Computed values

regular Hf atom (as a self-trapping site) near the interface of amorphous HfO2 on amorphous SiO2, layer: amorphous HfO2, distance from interface 1: 1.7 Å, bonded atoms: 6 O; TASK (remark: one site in one model; the glass itself may hold the carrier; the same calculation in HSE06 missed its lab check); ε(0/-1) − E_VBM, a-HfO2: 4.69 eV; ε(-1/-2) − E_VBM, a-HfO2: 4.91 eV
H_i near the a-HfO2/a-Al2O3 interface, 1.4 Å inside a-Al2O3 from interface 2, coordinated by 1 O (q = +1) or 2 Hf (q = -1); HSE06 (remark: one site in one model; a metastable level; the H stays a proton, with its electrons on the stack's own atoms; not converged with the cell's size; its depth differs with its charge; this method missed its lab check); ε(0/-1) − E_VBM, a-HfO2: 1.94 eV; EC − Et (0/-1, a-HfO2): 3.61 eV; ε(0/-1) − E_VBM, a-Al2O3: 1.75 eV; EC − Et (0/-1, a-Al2O3): 3.69 eV